DFT-r2SCAN run on Fe2VAl in R3m, neutral v(Fe) finished: change in total cell magnetization due to one vacancy = 0.00 μB
DFT-r2SCAN run on HgZrO3 in R-3c, neutral O vacancy finished: change in total cell magnetization due to one vacancy = 0.00 μB
DFT-r2SCAN run on Bi2WO6 (bismuth tungsten oxide) in C2/m, neutral V(O) finished: change in total cell magnetization due to one vacancy = 0.00 μB
r²SCAN+rVV10 run on GeSbS3 in R-3, neutral V(Sb) finished: change in total cell magnetization due to one vacancy = 0.00 μB
DFT-r2SCAN run on Ti3B8O6N8 in P-3, neutral V(N) finished: change in total cell magnetization due to one vacancy = 1 μB
r²SCAN+rVV10 run on ordered In0.5Ga0.5As in Pna21, neutral V(Ga) finished: change in total cell magnetization due to one vacancy = 0.00 μB
DFT-r2SCAN run on LiZnTi4O8 in F-43m, neutral V(O) finished: change in total cell magnetization due to one vacancy = -1.3 μB
DFT-r2SCAN run on La8Sc8SbAsSe12S8Br2 in P1, neutral V(Sc) finished: change in total cell magnetization due to one vacancy = 1 μB